compound; space group; method; result
ordered InTe0.5Se0.5; Cm, no. 8; MACE-MPA-0+D3(BJ) (machine-learned potential); "highest zone-center phonon frequency of the computed cell 207.1 1/cm; mixing energy relative to InSe and InTe in the R3m structure 3.817 meV/atom"
ordered Al0.25In0.75Sb; P-43m, no. 215; GGA-PBEsol; "highest zone-center phonon frequency of the computed cell 289.6 1/cm; mixing energy relative to InSb and AlSb in the F-43m structure 6.052 meV/atom"